{"formula": "trigonal In3Ga5Sb8", "sg": "P3m1", "xc": "PET-OMat-S (machine-learned potential)", "bulk modulus [GPa]": 40}
{"formula": "monoclinic Sr2RuZnO6", "sg": "C2/m", "xc": "MACE-MPA-0 (machine-learned potential)", "bulk modulus [GPa]": 125}
{"formula": "trigonal Hg5MgS4Te2", "sg": "P3m1", "xc": "DFT-PBEsol", "bulk modulus [GPa]": 51}
{"formula": "monoclinic In5P3As2", "sg": "C2", "xc": "GFN1-xTB (tight binding)", "bulk modulus [GPa]": 61}
{"formula": "monoclinic Na2Al2STeSe2", "sg": "C2", "xc": "PET-MAD-S 1.6 (machine-learned potential)", "bulk modulus [GPa]": 30}
{"formula": "monoclinic Rb2CaThO4", "sg": "P2/m", "xc": "DFT-PBEsol", "bulk modulus [GPa]": 72}
{"formula": "tetragonal Pd2Au2Sn", "sg": "I4/mmm", "xc": "DFT-PBEsol", "bulk modulus [GPa]": 161}
{"formula": "cubic MgYPdRh", "sg": "F-43m", "xc": "DFT (LDA)", "bulk modulus [GPa]": 122}
{"formula": "tetragonal Ta2Pd", "sg": "P4/nmm", "xc": "EAM (force field)", "bulk modulus [GPa]": 176}
{"formula": "monoclinic Ca2WO5", "sg": "C2", "xc": "PET-OMAD-S (machine-learned potential)", "bulk modulus [GPa]": 87}
{"formula": "TiCo5S6", "sg": "P-31m", "xc": "PET-OMat-S (machine-learned potential)", "bulk modulus [GPa]": 108}
{"formula": "monoclinic Ac4N2Te3", "sg": "C2/m", "xc": "DFT-r2SCAN", "bulk modulus [GPa]": 40}
{"formula": "tetragonal Mo5Ge2Si3", "sg": "P4/mmm", "xc": "DFT-PBEsol", "bulk modulus [GPa]": 215}
{"formula": "tetragonal ScIr2Ga2", "sg": "I4/mmm", "xc": "MACE-MPA-0 (machine-learned potential)", "bulk modulus [GPa]": 141}
{"formula": "orthorhombic TiNbSi4", "sg": "F222", "xc": "PET-OMat-S (machine-learned potential)", "bulk modulus [GPa]": 157}
{"formula": "monoclinic Fe2RuCo3Ga6", "sg": "C2/m", "xc": "DFT-PBEsol", "bulk modulus [GPa]": 204}
{"formula": "cubic MgTiRuIr", "sg": "F-43m", "xc": "DFT-PBEsol", "bulk modulus [GPa]": 200}
{"formula": "monoclinic Tl2AsPF8", "sg": "C2", "xc": "DFT-PBEsol", "bulk modulus [GPa]": 15}
{"formula": "TiVB4", "sg": "Immm", "xc": "DFT-PBEsol", "bulk modulus [GPa]": 282}
{"formula": "Cu4Sn2S2TeSe3", "sg": "P1", "xc": "MACE-MPA-0 (machine-learned potential)", "bulk modulus [GPa]": 50}
{"formula": "tetragonal LaSc2Al3", "sg": "P4/mmm", "xc": "PET-OMat-S (machine-learned potential)", "bulk modulus [GPa]": 66}
{"formula": "monoclinic Ge5S2Te3", "sg": "Cm", "xc": "DFT-PBEsol", "bulk modulus [GPa]": 44}
{"formula": "tetragonal Co4Al3Ge", "sg": "P4/mmm", "xc": "DFT-PBEsol", "bulk modulus [GPa]": 192}
{"formula": "cubic YAg5", "sg": "F-43m", "xc": "HISS", "bulk modulus [GPa]": 82}